Computed values

| formula | symmetry | method | bulk modulus [GPa] |
|---|---|---|---|
| W5OsSi2 | P4mm, No. 99 | LDA | 304 |
| ScZr11N16 | Pm | r²SCAN | 211 |
| Mg3Al2As4 | P-3m1, No. 164 | r2SCAN+rVV10 | 60 |
| Cd7Zn24GeSiTe31 | R3m, No. 160 | r²SCAN | 47 |
| Li2La5Y3Si6O24(O2) | P3, No. 143 | r²SCAN | 101 |
| SmNiGa | Pnma, No. 62 | r²SCAN | 92 |
| CsAsS6 | Pmn21, No. 31 | r2SCAN+rVV10 | 12 |
| Ag5Hf2F13 | P1 | r2SCAN+rVV10 | 61 |
| Cs2Cu2MgI3Br3 | P21/m, No. 11 | r2SCAN+rVV10 | 17 |
| Dy3ThRu3 | R3m, No. 160 | r²SCAN | 106 |
| Ti5N6 | Cmme, No. 67 | r²SCAN | 243 |
| NaMgAl13Te20 | P1, No. 1 | r2SCAN+rVV10 | 23 |
| YFeSi | P4/nmm, No. 129 | r²SCAN | 94 |
| Nb12Si11B | Amm2, No. 38 | PBEsol | 201 |
| La2PdGa | P21/m, No. 11 | r²SCAN | 59 |
| Cu15BeB16PSe31 | P1, No. 1 | PBEsol | 102 |
| MgWN2 | P-6m2 | r²SCAN | 273 |
| MnCo2Si2 | P-3m1, No. 164 | r²SCAN | 184 |
| BeAl2SnN4 | I-42m, No. 121 | r²SCAN | 187 |
| Ru13Ir14 | Fm-3m, No. 225 | r²SCAN | 357 |
| W6GaSi | Pmma, No. 51 | r²SCAN | 274 |
| CsSn15Te15I | P1, No. 1 | r2SCAN+rVV10 | 30 |
| NaAl2O2N | P63/mmc | r²SCAN | 178 |
| K2HfO3 | Cmcm, No. 63 | r²SCAN | 54 |